Ni16TlGe15 in Pm was studied in r2SCAN, where its mean atomic volume equals 13.6 Å^3/atom.